DFT results

Compound & Symmetry & Case & Functional & Remark & Result \\
\hline
PdAsS & P213 & r²SCAN geometry & PBEsol + Boltzmann transport with a constant relaxation time & the same calculation in r2SCAN missed its lab check on Hall coefficients for a constant mean free path; the mean Hall coefficient's sign depends on the scattering that is assumed & ordinary weak-field Hall coefficient at 295 K (negative if electron-like) -3.42 ×10⁻¹⁰ m³/C \\
gaseous Ir(MeCp)(CO)2 & - & - & PBE0-D3(BJ) & - & dipole moment 4.17 D; HOMO energy -5.98 eV; calculated HOMO-LUMO gap 5.23 eV; zero-point energy 340.5 kJ/mol; standard entropy at 298 K 443 J/(mol K); harmonic wavenumber of the strongest infrared band 2069 cm-1 \\
an extra Ru atom in borophosphosilicate glass with three B and two P to 14 Si & - & charge +2, mean over cells' lowest sites & r²SCAN & this method missed its lab check; the glass is a bond-switching model & distance from Ru to its nearest atom 2.08 Å \\
OSG (SiCOH) with one methyl group per Si atom (modeled as Si22C22O33H66) & - & one Ne atom, most stable location in one simulation box, center-to-nearest-atom distance in undisturbed glass: 2.6 Å, shortest contact: Ne···H 2.62 Å & rev-vdW-DF2 on r²SCAN+rVV10 geometries & not checked against measurements; the glass is a bond-switching model & solution energy (from the free gas, negative if bound) -0.10 eV \\
the gas-phase reaction ZnEt2(CO) → ZnEt2 + CO & - & - & ωB97M-V//PBE0-D3(BJ) & not checked against measurements; a ligand is only loosely held & bond dissociation enthalpy at 298 K 6.2 kJ/mol; Gibbs energy of reaction at 298 K and 1 bar -25 kJ/mol; Gibbs energy of reaction at 500 K and 1 bar -49 kJ/mol; Gibbs energy of reaction at 700 K and 1 bar -74 kJ/mol \\
an isolated pair of neutral Ne and Pb atoms & - & lowest electronic state found, relative to the separate atoms & scalar-relativistic PBE0 & not checked against measurements; lacks spin-orbit coupling, which matters here & interaction energy (2.6 Å apart) 0.111 eV; interaction energy (2.8 Å apart) 0.035 eV \\
amorphous In-Ga-Zn oxide (In:Ga:Zn = 1:3:2) & - & O atom (bonded to 1 In, 1 Ga and 1 Zn; 3.08 Å from the defect) at an O vacancy (charge 0; the missing O was bonded to 2 In, 1 Ga and 1 Zn; nearest metals In at 1.4 Å, Ga at 1.6 Å, In at 2.5 Å, Zn at 2.6 Å and Ga at 3.7 Å) & HSE06 on r²SCAN geometries & such values missed their lab check; a learned potential made the glass & quadrupole coupling C_Q of ¹⁷O 4.63 MHz \\
ZnGaInO4 & P2/m & pair made of a vacancy on the Ga sublattice and a Hf substitutional on In, ordered cation distribution, stable (not metastable) configuration for each charge state & HSE & not checked against measurements & relaxation volume (charge -1, Fermi level at the valence band top) 3.1 Å³; relaxation volume (charge -1, Fermi level at the conduction band bottom) -0.6 Å³ \\